{"formula": "Au2CdAl2", "sg": "P-4m2", "xc": "r2SCAN", "net magnetic moment μ [μB per atom]": 0.0}